Compound; System; Functional; Remark; Energy to detach one atom as an isolated adatom [eV]
6-atom cobalt cluster supported on β-Si3N4(10-10) bearing 4.5 NH2 and 4.5 NH per square nanometre; lowest form found, unreacted with the surface; r²SCAN+rVV10; "this method missed its lab check; may include a change of the surface itself; an atom lies within the surface; rests on an intact structure that is metastable against reacting with the surface; the program warned about an electronic state"; 1.99